1. amorphous CaMgSi2O6, reaction Ca-O + H2O → Ca-OH + H-O of one molecule with one Ca-O bond, at one 2.45 Å bond picked for a low transition state and for a low product, with the attacked Ca bonded to 5 O, and the leaving O to 1 Si, 1 Mg and 1 Ca at angles of 98° and 137° to the bond: rev-vdW-DF2 on r2SCAN+rVV10 geometries (remark: the same calculation in r2SCAN+rVV10 missed its lab check on reaction energies; a learned potential made the glass; other bonds change too; the search is unsure in glasses with a metal) overall reaction energy from the free gas molecule and guest-free glass to the product (negative if downhill) -0.92 eV
2. HCl/Si(100) at a coverage of 0.8 HCl per nm² (starting from the clean p(2×2) buckled-dimer surface), recoil ejection of Cl from the surface, outward normal impulse on an outermost chlorine atom bound to 1 surface silicon atom, recoil energy 5.064 eV, one trajectory in a 1.18 nm² simulation cell at 0 K: r2SCAN molecular dynamics normal kinetic energy of the Cl atom at 10.14 fs 4.15 eV, normal kinetic energy of the Cl atom at 22.36 fs 2.86 eV, normal kinetic energy of the Cl atom at 35.56 fs 1.92 eV, normal kinetic energy of the Cl atom at 53.16 fs 1.18 eV, normal kinetic energy of the Cl atom at 75.16 fs 0.80 eV
3. indium gallium zinc oxide (R3m), lanthanum replacing indium (La_In), direction-averaged, ordered cell, neutral charge state, n_def = 1×10^20 cm^-3: r2SCAN + T-matrix and Boltzmann transport (remark: this method missed its lab check; the real, disordered material conducts heat much less well; probably a little high, from the phonon mesh) suppression of the phonon thermal conductivity at 300 K 11 %, defect contribution to the thermal resistivity at 300 K 5.0 m K/kW
4. amorphous InGaZnO_x (In/Ga/Zn molar ratio 2/1/1), O atom (bonded to 3 In and 1 Ga; 3.55 Å from the defect) at interstitial H (charge -1; as H on metal; nearest metals In at 1.8 Å, In at 2.3 Å, Zn at 2.4 Å, Zn at 3.0 Å and Zn at 3.1 Å): LAK on r2SCAN geometries (remark: such values missed their lab check; a learned potential made the glass; usually not the lowest form at this charge) nuclear quadrupole coupling constant C_Q of ¹⁷O 3.06 MHz
5. zinc-blende InP (F-43m), vacancy of In, charge -2, spin 1/2, about C3v symmetry, nucleus: P with 3 In at 2.56 Å, with the most spin: HSE06 net unpaired spin inside the atomic Voronoi polyhedron 0.751 electrons, net s-electron spin within the atom's projector augmented-wave sphere 0.022 electrons, p-orbital spin population in the atom's PAW sphere 0.373 electrons, d-orbital spin population in the atom's PAW sphere -0.001 electrons
6. HZO (P21), boron replacing zirconium (B_Zr), alloy with an ordered atomic arrangement: HSE06 closest boron–oxygen distance, charge state +3 1.45 Å, B off-site displacement, q = +3 0.90 Å, closest boron–oxygen distance, charge state +2 1.43 Å, B off-site displacement, q = +2 1.11 Å, closest boron–oxygen distance, charge state -1 1.37 Å, B off-site displacement, q = -1 1.26 Å
7. osmium (P63/mmc), isolated 0.22 nm thick (0001) slab, thickness 1 ML, temperature 300 K, current direction [1-100]: r2SCAN (remark: not checked against measurements; the relaxation wasn't fully converged; magnetic here, unlike the bulk, perhaps spuriously; functionals differ widely on its moments; a lower magnetic state may have been missed) Sharvin conductance per unit width with EF shifted by -0.2 eV 9.32 G₀/nm, Sharvin conductance per unit width with EF shifted by -0.1 eV 9.07 G₀/nm, Sharvin conductance per unit width with EF shifted by +0.1 eV 8.90 G₀/nm, Sharvin conductance per unit width with EF shifted by +0.2 eV 8.58 G₀/nm
8. dissociative electron attachment to gas-phase NHF2 yielding H⁻ and NF2: ωB97M-V//ωB97X-D3(BJ) (remark: not checked against measurements) thermodynamic energy threshold E_thr at 0 K 2.33 eV
9. pristine TiN(100) surface, reaction ZnEt2 → ZnEt* + Et* (dissociative adsorption), surface supercell of 1.16 nm²: r2SCAN+rVV10 change in activation energy on including ZPE, with the adsorbed state as the initial state -0.04 eV, zero-point energy correction to the transition-state energy relative to the separated reactants -0.05 eV, ZPE contribution to the adsorption energy of the precursor state before reaction 0.00 eV, zero-point energy correction to the reaction energy from the separated reactants to the product -0.04 eV
10. Al(CH3)2* → Al(CH3)* + CH3* on Rh(211): rev-vdW-DF2 (remark: this method puts whole depositions too far uphill) reaction energy with each species adsorbed separately -0.64 eV
11. TS1 for Si–O cleavage by NH3 in the SiO2 cluster model Si(OH)3-OSi(OH)3 in aqueous solution, 3 further explicit waters, etchant at 1 mol/L, associative path; at this point: Si-N forms: ωB97M-V/SMD//B3LYP-D4 Si-O Wiberg bond order (bond to the leaving group) 0.69, IAO partial charge of the central Si 1.90 e, IAO charge q(O) of the leaving atom -1.02 e, Wiberg bond index of the forming Si–N bond 0.23
12. AlN(0001) with every outermost Al atom capped, 75% by NH2 and 25% by NH3, reaction N-H* + MoOCl4 → N-MoOCl3* + HCl, surface cell area 1.00 nm², p = 10 Pa: transition-state theory on r2SCAN+rVV10 (remark: this method missed its lab check on sticking probabilities; other bonds change too; the adsorbed by-product has given its proton to another atom; the polar slab has an unscreened field) log10 of the reverse rate constant in s⁻¹ at 250 °C 3.6
13. conversion of surface-bound cyclo[C(C(C)(CH2))CCHC(CH3)(O)CHCH] to cyclo[C(C(C)(CH2))CCC(CH3)(O)CHCH] by O adatoms, with OH* as co-product, on Ru(10-11): r2SCAN+rVV10//rev-vdW-DF2 (remark: not checked against measurements) reaction energy with each species adsorbed separately 0.45 eV
14. gas-phase dissociation Ti(NH2)3(NMe2) → Ti(NH2)3 + NMe2: ωB97M-V//ωB97X-D3(BJ) (remark: not checked against measurements) dissociation energy at 0 K 3.04 eV
15. gas-phase reaction Si(NMe2)3(Me-amd) → Si(NMe2)2(Me-amd) + NMe2, Me-amd: N,N'-dimethylacetamidinato: CCSD(T)//PBE0-D3(BJ) (remark: not checked against measurements) bond dissociation enthalpy, ΔH_298 364.3 kJ mol⁻¹
16. bare Mo(110), reaction [C4H9S]* + SiH2(NEt2)2 → NEt2* + [C4H9S]SiH2(NEt2) (SiH2(NEt2)2 = bis(diethylamino)silane) at a full inhibitor layer of butanethiol (bound by BuSH → C4H9S* + ½ H2; 5.9 per nm²), 1.54 nm² cell, gas at 10 Pa: transition-state theory on optB88-vdW//r2SCAN+rVV10 (remark: not checked against measurements; a structure isn't fully relaxed; from a constrained structure, not a true saddle; with estimated vibrations) log10 of the rate constant from the adsorbed state in s⁻¹ at 250 °C -59.2